Computed values

## γ-TiAl [P4/mmm, no. 123], Si_{Ti} center, substituted fraction x = 1/16
DFT-r2SCAN results
a: 2.791 Å
c-axis lattice parameter: 4.094 Å
average distance from the dopant site to its 12 nearest neighbors: 2.786 Å
atomic volume change ΔΩ/Ω_0: -0.673 %

## NbMoSe₄ [Pmma, no. 51]
optB88-vdW results
computed electronic band gap: 0.00 eV

## La2AuCu [Pmn21]
TM results
near-Fermi-level density of states (DOS, window half-width ≈ 0.2 eV): 0.723 states/eV per atom

## NpOS [P4/nmm, no. 129]
HSE12 results
largest local magnetic moment (spin contribution): 2.717 μ_B

## Ru2Cu7Al3 [P3m1]
DFT-PBEsol results
formation energy per atom: -0.14 eV/atom

## Pt₂CuAl [I4/mmm, no. 139]
AM05 results
near-Fermi-level density of states (DOS, window half-width ≈ 0.4 eV): 0.256 states/eV per atom

## Zr₂PtGe₂ [P4/mbm, no. 127], neutral Va_{Zr} center, 30-atom supercell
vdW-DF2 results
remark: doubtful: the average over energy may be far from the value at the Fermi level itself, and can even change the other way
near-Fermi-level density of states (DOS, window half-width ≈ 0.4 eV): 0.499 states/eV per atom

## Fr2NaAlCl6 [Fm-3m], (110) surface, 7.3 Å film
DFT-r2SCAN results
surface formation energy: 0.24 J m⁻²